{"compound": "gaseous Sc(tBu)Cl2", "system": "name: (tert-butyl)dichloroscandium", "method": "ωB97M-V//ωB97X-D3(BJ)", "Sc 3d share of the extra electron's orbital in the relaxed anion [%]": 57, "Sc 4s share of the extra electron's orbital in the relaxed anion [%]": 26, "share of the extra electron's orbital in the relaxed anion that lies outside the free atoms' occupied shells [%]": 15, "root-mean-square radius of the extra electron's orbital in the relaxed anion [Å]": 1.7}